- In8La6ICl (I4/m): PBEsol enthalpy of formation -0.87 eV atom⁻¹